Simulation summary

- YbAuIn₂ (Cmcm): AM05 (remark: doubtful: it includes the strain energy of another functional's geometry) formation energy from the elements -0.61 eV atom⁻¹
- Tl₂Pb₂Se₃ (C2/m): HSE06 a-axis lattice constant 14.56 angstrom, b lattice parameter 4.366 angstrom, c-axis lattice parameter 7.192 angstrom, crystallographic density Dx 7.724 g/cm^3, average nearest-neighbour interatomic distance 2.899 angstrom, lattice parameter β (conventional cell) 94.30 °
- InAl3P2As2 (Cm), (010) surface, 4.0 Å film: N12-SX calculated Eg 2.75 eV
- Mg2CdZnO4 (P-4m2), Ag substituting for Zn, 1 in 8: LDA (remark: doubtful: it includes the strain energy of another functional's geometry) substitution energy 4.02 eV
- CoAgAl₃ (P3m1): HSE06 density of states within about 0.4 eV of the Fermi energy 0.214 states/eV per atom
- InGa₃Se₂S₂ (P3̄m1), Ge_Ga defect (next to 1 Ga and 3 Se), 1 in 18: LDA (remark: doubtful) net magnetic moment of the simulation cell (spin only) 0.241 μB, largest atomic spin magnetic moment 0.046 μB
- TiCuSn4 (P4/mcc), W substituting for Ti, 1 in 4: PET-OMAD-S (machine-learned potential) substitution energy 1.11 eV
- tetragonal MnRh₂Sb, (100) face, 8.2 Å film: r²SCAN work function Φ 4.43 eV
- Ba₂GaTe₄ (P2₁/m), Bi_Te defect (site 2 of 3), 1 in 16: rev-vdW-DF2 (remark: doubtful: it includes the strain energy of another functional's geometry) substitution energy 2.00 eV
- SiO₂ (C2/m), P_Si defect (site 1 of 3), 1 in 12: Hartree-Fock net magnetic moment of the simulation cell (spin only) 1 μB, largest atomic spin magnetic moment 0.136 μB
- YSc₆N₇ (Immm), Vac_Sc⁰ defect (site 2 of 3), 28-atom cell, from the pure elements: PET-OMat-S+D3(BJ) (machine-learned potential) E_form 9.93 eV
- MoSi₂, (101) thin film, about 12 Å thick, with Ge for the outermost Si: r²SCAN work function Φ 4.96 eV
- Pd4Ni, (001) film, about 9 Å thick ({100} on the underlying cubic axes), with Pt for the outermost Pd: SCAN+rVV10 net magnetization 0.48 μ_B/atom
- Ti₂NbMo₃N₆ (R3): v2-sregTM density of states within about 0.4 eV of the Fermi energy 0.353 states/eV per atom
- InGa₃Sb₄ (R3m), In_Ga⁰ defect (site 6 of 6), 48-atom cell, from the pure elements: SevenNet-0 (machine-learned potential) E_form 0.07 eV
- Mg₃La₃Cu₃As₅P (P31m): WC (remark: doubtful: it includes the strain energy of another functional's geometry) formation energy from the elements -0.82 eV atom⁻¹
- Sc₄BiTe₃ (I4/mmm), Mn_Bi defect, 1 in 4: r²SCAN a-axis lattice constant 5.898 angstrom, c-axis lattice parameter 11.89 angstrom, average distance from the dopant site to its 6 nearest neighbors 2.443 angstrom, atomic volume change ΔΩ/Ω0 -0.141 %
- AuSb (R3̄m), (112̄0) face, 8.2 Å film: r²SCAN surface formation energy 0.47 J/m2
- Ag₂HgI₄ (P4̄2m), Al_Hg defect, 1 in 4: r²SCAN substitution energy -0.28 eV
- Mg₂Sc₃Cu (P4/mmm), Li_Mg defect, 1 in 8: HSE06 density of states within about 0.4 eV of the Fermi energy 0.597 states/eV per atom
- tetragonal MnN, In_Mn defect, 1 in 16: r²SCAN substitution energy 2.56 eV
- Ge₂Sb₄Se₃Te₅ (R3m): rVV10 G_Hill 20.32 GPa, VRH-averaged elastic modulus E 51.35 GPa, elastic stiffness constant C11 75.20 GPa, elastic stiffness constant C12 24.16 GPa, elastic stiffness constant C13 24.03 GPa
- Bi₂P₂TeS (Pmn2₁): r²SCAN (remark: doubtful: it includes the strain energy of another functional's geometry) mixing energy relative to BiPTe and BiPS in the Pnma structure 17.53 meV per atom
- Ti₁₀VSb₅ (C2), Va_Sb⁰ defect (next to 10 Ti), 32-atom cell, from the pure elements: HSE06 (remark: doubtful: it includes the strain energy of another functional's geometry) E_form 4.22 eV
- TaSn₂S₆ (C2/m): HSE06+D3(BJ) (remark: doubtful: it includes the strain energy of another functional's geometry) formation energy from the elements -0.76 eV atom⁻¹
- TaCo₅Al₄ (P4/mmm), (101) face, 8.2 Å film: PBEsol+SOC net magnetization 0.21 μ_B/atom
- BaCaCdAsBi (Cmc2₁): SevenNet-0 (machine-learned potential) formation energy from the elements -0.88 eV atom⁻¹
- Ag₅Cu (P4/mmm), (110) face, 4.0 Å film: HSE06 (remark: doubtful: it includes the strain energy of another functional's geometry) surface formation energy 0.91 J/m2
- Ca3GaO (Pm-3m), Pb substituting for Ga, 1 in 7: SCAN+rVV10 density of states within about 0.4 eV of the Fermi energy 0.501 states/eV per atom
- Y₄Po₃Te (Pm3̄m): rev-vdW-DF2 K0 59 GPa
- CoPt3Ni2 (Cmmm), (010) surface, 5.7 Å film: PBEsol+SOC surface formation energy 2.54 J/m2
- K₂CaHfSe₄ (P2/m), Sr_K defect (site 2 of 2), 1 in 8: MS2 (remark: doubtful: it includes the strain energy of another functional's geometry) substitution energy -1.24 eV